DFT results

Q: What does r²SCAN give for an added Ag atom in Mo3Si (space group Pm-3n) (having taken the site of one Si, which it pushed off)?
A: The net Bader charge of silver is -0.74 e, the Ag site moment, m(Ag) is 0 Bohr magnetons, the relaxation volume ΔV_rel is 25.4 Å3, the closest Ag-Si contact is 2.38 Å and the closest Ag-Mo contact is 2.74 Å.

Task: estimate the r²SCAN result for the point defect Ag_{Ir} in IrSi (space group No. 62).
Answer: net Bader charge of silver -0.12 e, Ag site moment, m(Ag) 0 Bohr magnetons, relaxation volume ΔV_rel 4.2 Å3, closest Ag-Si contact 2.53 Å and closest Ag-Ir contact 2.78 Å

Q: What does r²SCAN give for Ag migration by the interstitial mechanism in NbC (space group Fm-3m)?
A: The Bader charge on Ag at the saddle point is 0.02 e, the local magnetic moment on Ag in the transition state is 0 Bohr magnetons, the V_rel (saddle point) is 26.1 Å3, the shortest Ag–C separation in the transition-state geometry is 1.97 Å and the shortest Ag–Nb separation in the transition-state geometry is 2.29 Å.

Task: estimate the r²SCAN result for an excess Ag atom in non-crystalline Ta2O5 (total charge +1, sample mean over the set of cells) (remark: a learned potential made the glass).
Answer: atoms-in-molecules charge of Ag in the pre-migration state 0.74 e, total spin magnetic moment at the initial NEB endpoint 0.0 Bohr magnetons, d_min(Ag–X), X = any atom, migration initial state 2.33 Å and distortion energy of the amorphous matrix in the initial state of migration 0.25 eV

Q: What does r²SCAN give for an extra Ag atom in amorphous sp²-bonded BN (charge +1, mean over cells) (remark: the glass is a bond-switching model)?
A: The Bader charge of silver (Ag) at the saddle point of the diffusion hop is 0.58 e, the saddle-point net spin moment for migration is 0.0 Bohr magnetons, the closest-atom distance from Ag in the transition-state configuration for migration is 2.23 Å and the strain energy of the amorphous host at the migration saddle point is -1.69 eV.